Simulation summary

Cl in place of one N atom in the top plane of the N-terminated ε-TaN(10-11) surface, Cl does not stay on-site when relaxed
functional: rev-vdW-DF2
remark: this method missed its lab check on pure metals; metastable, as the impurity lies lower away from the site
substitution energy (Cl taken from gaseous HCl minus ½ H2, N returned to gaseous NH3 minus 3/2 H2): -0.02 eV
seg. energy (ref. like site at depth 4.8 Å, negative favors this site): -5.71 eV

In in place of one Si atom in the top plane of the Ru/Si-terminated CsCl-type RuSi(110) surface
functional: rev-vdW-DF2
remark: this method missed its lab check on pure metals
In-on-Si defect formation energy E_f (chemical potentials: gas-phase InH₃ − 3/2 H₂ for In, elemental solid for Si): -2.12 eV
seg. energy (ref. like site at depth 4.2 Å, negative favors this site): -2.19 eV

In substituting for one Si atom at a depth of 4.6 Å in Si-terminated NiSi₂(111)
functional: rev-vdW-DF2
remark: this method missed its lab check on pure metals
In-on-Si defect formation energy E_f (chemical potentials: gas-phase InH₃ − 3/2 H₂ for In, elemental solid for Si): -1.24 eV

O_Al defect 2.1 Å beneath the Al/Ru-terminated (110) surface of RuAl, O does not stay on-site when relaxed
functional: r2SCAN+rVV10 on rescaled rev-vdW-DF2 geometries
remark: the same calculation in rev-vdW-DF2 missed its lab check on pure metals; the slab may have a lower magnetic state
energy to replace one aluminum atom with oxygen, using gaseous H₂O minus H₂ as the source and solid aluminum as the sink: 4.60 eV
seg. energy (ref. like site at depth 4.2 Å, negative favors this site): -0.13 eV

single Zn_Al defect 4.7 Å beneath the Al-terminated (001) surface of θ-CuAl₂
functional: r2SCAN+rVV10 on rescaled rev-vdW-DF2 geometries
remark: the same calculation in rev-vdW-DF2 missed its lab check on pure metals
Zn_Al defect formation energy with chemical potentials from solid Zn and solid Al: 0.29 eV

B in place of one Si atom in the top plane of the Si/Ti-terminated C54-TiSi2(131) surface, axes a < b < c, B relaxes off the site
functional: r2SCAN+rVV10 on rescaled rev-vdW-DF2 geometries
remark: the same calculation in rev-vdW-DF2 missed its lab check on pure metals
B-on-Si defect formation energy E_f (chemical potentials: gas-phase BH₃ − 3/2 H₂ for B, elemental solid for Si): -0.18 eV
seg. energy (ref. like site at depth 4.6 Å, negative favors this site): -0.90 eV

F_Mo in MoSi₂(10-11) (hexagonal, Si termination, site depth 4.6 Å), F does not stay on-site when relaxed
functional: RPBE on rescaled rev-vdW-DF2 geometries
remark: the same calculation in rev-vdW-DF2 missed its lab check on pure metals
formation energy of substitutional F on the Mo site relative to HF(g) − 1/2 H₂(g) and Mo(s): 4.03 eV

Cu_Ru in a-Ru₇₂B₂₈, sample mean, one value per site
functional: RPBE on r2SCAN geometries
remark: not checked against measurements; a learned potential made the glass
E_f of the substitutional defect relative to bulk Cu and bulk Ru: 0.26 eV